AlMn$_{3}$Sc$_{2}$ (R$\bar{3}$m), Mg replacing Sc, site fraction 1/8
functional: r2SCAN+SOC
substitution energy: 0.95 eV